Computed values

ordered BaTa<sub>0.5</sub>Nb<sub>0.5</sub>O<sub>3</sub> (P4/mmm, No. 123), 1 + 1 superlattice; MACE-MPA-0 (machine-learned potential); bulk modulus 157 GPa
TiNbCu4Al2 (P4/mmm), 1 + 1 superlattice; WC; magnetic moment 0.08 μB/atom
CoFeMn<sub>4</sub>Ge<sub>2</sub> (P-4m2, No. 115), 2 + 2 superlattice; DFT (PBEsol) (remark: doubtful); formation energy -0.19 eV/atom
Ti2Rh (I4/mmm); PBEsol+SOC; density of states within about 0.4 eV of the Fermi level 0.664 states/eV per atom
ordered Pb<sub>2</sub>CdSe<sub>1.5</sub>S<sub>1.5</sub> (Pmmm, No. 47), 1 + 1 superlattice; HSE06 hybrid DFT; calculated band gap 0.91 eV
monoclinic BiAl2Rb2AsH2 (Pm, No. 6), 1 + 1 superlattice; DFT (PBEsol); formation energy -0.32 eV/atom
Ni<sub>4</sub>PtHf (F-43m, No. 216); DFT (PBEsol); lattice constant a 6.667 Å; density 13.63 g/cm³; mean distance to the nearest neighbour 2.484 Å; mean distance from Ni to its 6 nearest neighbours 2.357 Å
LaCeCu2Si2 (P-3m1), 1 + 1 superlattice; DFT-LDA; magnetic moment 0.07 μB/atom
GaTeSiAs, 2D sheet, two layers, parallel, Te over Te; PBEsol+D3(BJ) (remark: doubtful); electron affinity 4.40 eV
ordered Zr<sub>0.5</sub>Ti<sub>0.5</sub>GeO<sub>4</sub> (I-4m2, No. 119), 1 + 1 superlattice; HSE06 hybrid DFT; formation energy -2.50 eV/atom
Ti<sub>2</sub>PbBaS<sub>6</sub> (P4/mmm, No. 123), 1 + 1 superlattice; DFT (PBEsol); calculated band gap 0.00 eV
NbHfS<sub>2</sub>Te<sub>2</sub> (P3m1, No. 156); PBEsol+DMFT; largest lasting moment of a d shell in the paramagnet 0.306 μB; largest instantaneous moment of a d shell 1.756 μB; mass enhancement of the quasiparticles 1.178
IrRu<sub>3</sub> (P6<sub>3</sub>/mmc, No. 194); DFT (PBEsol); density of states within about 0.4 eV of the Fermi level 0.828 states/eV per atom
TiNbCoNiCu2 (P-3m1), 2 + 2 superlattice; BEEF-vdW; formation energy -0.05 eV/atom
InCuAgSc (F-43m, No. 216); DFT-LDA; formation energy -0.36 eV/atom
CdAuMg<sub>2</sub>Ba (I4mm, No. 107); DFT (PBEsol); formation energy -0.40 eV/atom